Calculated properties

| Formula | Symmetry | System | Method | Remark | Result |
|---|---|---|---|---|---|
| an isolated pair of neutral Be and Ne atoms | - | lowest electronic state found, classical scattering by the repulsive part of the potential, Ne striking Be at rest, by laboratory energy | scalar-relativistic r²SCAN | not checked against measurements | nuclear stopping cross section (at 324 eV) 171 eV Å²; nuclear stopping cross section (at 972 eV) 252 eV Å²; nuclear stopping cross section (at 3239 eV) 275 eV Å²; nuclear stopping cross section (at 9717 eV) 260 eV Å² |
| beta-Si₃N₄ | P6₃/m | zirconium at the silicon position, electrically neutral | r2SCAN | - | displacement of Zr from the lattice site 0.16 Å |
| InGaZnO₄ in the amorphous phase | - | Ga atom (bonded to 4 O; 2.40 Å from the defect) at interstitial H (charge -1; as a hydroxyl; nearest metals Ga at 2.4 Å, Ga at 2.5 Å, Zn at 2.8 Å, Ga at 2.9 Å and Ga at 3.1 Å) | r2SCAN | not checked against measurements; a learned potential made the glass; metals trap two of the electrons, and in HSE06 such forms are almost never as stable as charge +1; without the cell's charged background, about 0.2 eV higher per unit of positive charge; with the core hole its sign may differ | initial-state Ga 1s binding-energy shift (relative to its element's mean in the defect-free film) 0.22 eV; initial-state Ga 1s binding-energy shift (relative to the same atom without the defect) 0.32 eV |
| Ca₂Ni₃Ge₂ | Pmma | crystal structure from r²SCAN, cell edges b, c, a in order of increasing length | LAK + Boltzmann transport with a constant relaxation time | the same calculation in r2SCAN missed its lab check on Hall coefficients for a constant mean free path; so anisotropic that a polycrystal's value can lie far from the mean | ordinary weak-field Hall coefficient at 295 K (negative if electron-like) (field along a) -1.53 ×10⁻¹⁰ m³/C; ordinary weak-field Hall coefficient at 295 K (negative if electron-like) (field along b) 3.53 ×10⁻¹⁰ m³/C; ordinary weak-field Hall coefficient at 295 K (negative if electron-like) (field along c) 3.98 ×10⁻¹⁰ m³/C; ordinary weak-field Hall coefficient at 295 K (negative if electron-like) (averaged over directions) 2.00 ×10⁻¹⁰ m³/C |
| Cu₂O(100) with bridging OH at an areal density of 5.6/nm², standing in for copper's native oxide | - | reaction O-H* + MoO2Br2 → O-MoO2Br* + HBr, supercell area of 1.43 nm² | r²SCAN+rVV10 | not checked against measurements | reaction energy (from the separated reactants to the adsorbed products) -1.05 eV; reaction energy (from the separated reactants to the separated products) -0.57 eV; desorption energy of the gaseous product 0.48 eV |
| Ru(C₂H₅)Cl₃ adsorbed on the Ru(0001) surface | - | - | rev-vdW-DF2 | this method missed its lab check | formation energy (against Ru(s), CH4(g), HCl(g) and H2(g)) -2.06 eV |
| amorphous phase of In-Ga-Zn-O with 1:3:6 cation stoichiometry | - | O atom (bonded to 3 Ga; 2.82 Å from the defect) at interstitial H (charge -1; as H on metal; nearest metals Ga at 1.6 Å, Ga at 2.3 Å, Zn at 2.6 Å, Zn at 3.1 Å and Zn at 3.3 Å) | r2SCAN | not checked against measurements; a learned potential made the glass; usually not the lowest form at this charge; without the cell's charged background, about 0.2 eV higher per unit of positive charge; with the core hole its sign may differ | initial-state O 1s binding-energy shift (relative to its element's mean in the defect-free film) -0.18 eV; initial-state O 1s binding-energy shift (relative to the same atom without the defect) 0.04 eV |
| TS1 (aqueous Si–Ge cleavage by OH⁻, Si(GeH₃)₂(OH)-GeH₃ cluster model of SiGe) | - | 3 further explicit waters, etchant at 1 mol/L, associative path; at this point: Si-O forms | ωB97M-V/SMD//B3LYP-D4 | - | Si-Ge Wiberg bond order (bond to the leaving group) 0.93; intrinsic atomic orbital charge on the central Si 0.71 e; intrinsic atomic orbital charge on the leaving Ge 0.19 e; Si-O Wiberg bond order (forming bond) 0.11 |
| Cu(111) with one Cu atom 4.1 Å below the surface replaced by Ir | - | - | RPBE on rescaled rev-vdW-DF2 geometries | the same calculation in rev-vdW-DF2 missed its lab check on pure metals | substitution energy (Ir taken from solid Ir, Cu returned to solid Cu) 0.18 eV |
| pristine TiN(100) against an amorphous SiO₂ surface carrying 4.1 OH groups per nm² | - | initial uptake of trimethylindium with no inhibitor, precursor partial pressure 10 Pa | transition-state theory on rev-vdW-DF2//r²SCAN+rVV10 (no better than guessing on published processes) | this method missed its lab check on sticking probabilities; first steps on ideal surfaces, not a film's selectivity; one patch of a glass that a learned potential made; the limits are for a further step that takes 1 s or no time; the slab has a lower form; this approach missed its lab check on selectivity | lower limit of log10 of the uptake rate on TiN(100) over that on SiO2 (150 °C) -9.2; lower limit of log10 of the uptake rate on TiN(100) over that on SiO2 (250 °C) -10.4; lower limit of log10 of the uptake rate on TiN(100) over that on SiO2 (350 °C) -9.6; upper limit of log10 of the uptake rate on TiN(100) over that on SiO2 (150 °C) -0.3; upper limit of log10 of the uptake rate on TiN(100) over that on SiO2 (250 °C) -0.6; upper limit of log10 of the uptake rate on TiN(100) over that on SiO2 (350 °C) -0.5 |
| gas-phase ion-pair formation e⁻ + AlBr3(OMe2) → AlBr2(OMe2)⁺ + Br⁻ + e⁻ | - | - | ωB97M-V//ωB97X-D3(BJ) | not checked against measurements | thermochemical threshold energy at 0 K 7.07 eV |
| α-cristobalite SiO₂(101) with OSiMe3 and OH coverages of 2.4 and 2.4 nm⁻² | - | O atom (in O2; bonded to O, and to Si of the surface) of reacted O2 (turned into CH3O2 (with CH3 from the slab, on Si)), adsorbed at a surface density of 0.61 × 10¹⁴ per cm² | PBEsol ΔSCF on r²SCAN+rVV10 geometries | not checked against measurements; one of several forms of this termination; other products may be lower; less sure, as electrons probably drifted into a level that the hole pulls down | core-level O 1s binding-energy shift (relative to O bonded to 2 H in gaseous H2O) -1.93 eV |
| amorphous InGa₃Zn₂O₈ capped with amorphous Al₂O₃ | - | Ga atom (bonded to 4 O at 1.79 to 1.95 Å; 2.2 Å from the defect's centre; 0.4 Å into the amorphous InGa3Zn2O8 from the interface) at an O vacancy with added 2 H (charge +4; 1.1 Å into the amorphous Al2O3 from the interface) in a stack | HSE06 ΔSCF | atoms' shifts narrowly missed their lab check; one small model of the interface; includes a wider rearrangement of the stack; atoms move off their sites; the passivant doesn't stay bonded at the defect | core-level Ga 2p binding-energy shift (relative to the same atom without the defect) 1.04 eV |
| interstitial H in amorphous In-Ga-Zn-O with an In:Ga:Zn atomic ratio of 2:1:1 | - | site mean | HSE06 (relaxed in HSE06) + transition-state theory with r²SCAN prefactors | a learned potential made the glass; not checked against measurements; in r2SCAN it would probably ionise first at some sites | log10 of the lowest-barrier hop's rate per second (charge -1, H moves among the metals, at 100 °C) 2.4; log10 of the lowest-barrier hop's rate per second (charge -1, H moves among the metals, at 250 °C) 5.5; log10 of the lowest-barrier hop's rate per second (charge -1, H moves among the metals, at 400 °C) 7.2 |
| C16 CuAl₂ | - | - | rev-vdW-DF2 | - | highest phonon frequency, without LO-TO splitting 310 cm-1; zero-point energy 0.036 eV/atom; vibrational entropy at 298 K per mole of formula units 87.8 J/(mol K) |
| bond scission of adsorbed SiClCH₃ that gives CH₃* and SiCl* on Si-terminated C54-type TiSi₂(111) | - | - | RPBE//rev-vdW-DF2 | not checked against measurements | reaction energy (each species adsorbed separately) 0.53 eV |
| monoclinic HfO₂ | - | interstitial nitrogen atom, M_tot = 1 μ_B at q = -2, M_tot = 0 μ_B at q = -3 | r2SCAN | one charge is never the lowest (negative U); the same atoms are lower as another defect; the host also self-traps holes; such energies were too low in their lab check | vertical emission energy if radiative (hole capture at charge -3) 0.77 eV; vertical photoionization energy (hole release from charge -2) 4.07 eV |
| amorphous In-Ga-Zn oxide (In:Ga:Zn = 5:1:3) | - | In atom (bonded to 5 O at 2.05 to 2.22 Å), defect-free, quenched sample 4 | r²SCAN with semicore states | such values missed their lab check, which had only other elements; a learned potential made the glass | quadrupole coupling C_Q of ¹¹⁵In 200 MHz |
| B/P co-doped amorphous silica (3 B and 2 P per 14 Si, Si₂₈B₆P₄O₇₅ supercell) | - | one CH4 molecule, bottleneck geometry for a single cell: centre to nearest atom of the empty glass 2.88 Å, shortest guest–glass separation H···O 2.45 Å | transition-state theory on r²SCAN+rVV10 | not checked against measurements; the glass is a bond-switching model; bonds of the glass change; the gas only turns or shifts at the saddle; counted from a lower form of the glass; uncertain by an order of magnitude or more; a real film may be far more permeable | log10 of the permeability in mol/(m s Pa) (that cell's, dilute gas, 25 °C) -32.1; log10 of the permeability in mol/(m s Pa) (that cell's, dilute gas, 200 °C) -25.4; log10 of the permeability in mol/(m s Pa) (that cell's, dilute gas, 400 °C) -21.9; log10 of the permeability in mol/(m s Pa) (that cell's, dilute gas, 900 °C) -18.2 |
| Ta | Im3̄m | free-standing (110) slab, 3.04 nm thick,, 13-layer slab at 300 K, current in the [001] direction | PBEsol + non-self-consistent spin-orbit coupling on rescaled r²SCAN geometries | not checked against measurements; a lower magnetic state may have been missed | ballistic conductance per width 66.2 G₀/nm; ballistic conductance per cross-sectional area 1.70 ×10¹⁵ S/m²; ratio to the bulk's ballistic conductance per area 0.912; ratio to the bulk's conductivity (at the same constant relaxation time) 0.833 |
| bare RuAl(110) | - | I atom (bonded to Si, and to 2 Ru and Al of the surface; one of 2 alike) of intact adsorbed SiI4, coverage 1.00 per nm² | PBEsol ΔSCF on r²SCAN+rVV10 geometries | its lab check passed, but had no case like this; at best metastable, as a reacted form is lower | core-level I 3d5/2 binding energy (from the Fermi level, calibrated to one measured line) 619.91 eV |
| epitaxial Al₀.₂₅Ga₀.₇₅N on GaN(0001) with no misfit strain relaxation | - | Ga atom (bonded to 4 N at 1.89 to 2.34 Å and 1 H at 1.94 Å; bonded to the added H; 3.4 Å into the Al0.25Ga0.75N from the interface at the Ga face (0001) of GaN) at interstitial H (charge +1; 5.4 Å into the Al0.25Ga0.75N from the interface at the Ga face (0001) of GaN) in a stack | r²SCAN ΔSCF on HSE06 geometries | atoms' shifts narrowly missed their lab check; one small model of the interface; the alloy is an ordered stand-in | core-level Ga 2p binding-energy shift (relative to the same atom without the defect) 1.08 eV |
| gaseous WCl5 | - | name: tungsten pentachloride | ωB97X-D3(BJ) | - | Hirshfeld charge on the W atom 0.51 e; least positive Hirshfeld charge on one Cl atom -0.17 e; most positive Hirshfeld charge on one Cl atom -0.03 e; Hirshfeld spin population on the W atom 0.75; lowest Hirshfeld spin population on one Cl atom -0.01; highest Hirshfeld spin population on one Cl atom 0.08 |
| the gas-phase dissociative electron attachment e⁻ + SiHF → SiH + F⁻ | - | - | B2GP-PLYP-D3(BJ)//ωB97X-D3(BJ) | not checked against measurements | thermochemical threshold energy at 0 K 2.75 eV |